PtTiNb2S8 in P3m1, neutral Pt-on-S antisite (site 2 of 8), 36-atom cell, from the pure elements
functional: DFT (r2SCAN)
remark: doubtful: it includes the strain energy of another functional's geometry
defect formation energy: 2.18 eV

BiNbO4 in #88, neutral vacancy on the oxygen sublattice, 24-atom supercell, elemental reference states
functional: r2SCAN+D3(BJ)
defect formation energy: 5.19 eV

Ba3SnS4 in #25, neutral sulfur-on-tin antisite, 32-atom supercell, elemental reference states
functional: r2SCAN+SOC
defect formation energy: 0.13 eV

In8N3As5 in #119, neutral vacancy on the arsenic sublattice (site 1 of 2), 32-atom supercell, elemental reference states
functional: r2SCAN+D3(BJ)-ATM
defect formation energy: 1.53 eV